Computed values

compound; system; theory; remark; optical transition level for charge +2 → +1 above EV of 4H-SiC [eV]; relaxation energy after the vertical transition from charge +2 to +1 [eV]; optical transition level for charge +1 → +2 above EV of 4H-SiC [eV]; relaxation energy after the vertical transition from charge +1 to +2 [eV]; ΔQ (+2/+1) [amu^½ Å]
Si vacancy near the interface of SiO2 on 4H-SiC(11-20); 6.8 Å into the 4H-SiC from interface 2, at a site bonded to 4 C; HSE06; "one site in one model; the defect moves or rebonds away from this site; this method missed its lab check"; 1.68; 0.36; 0.96; 0.37; 0.8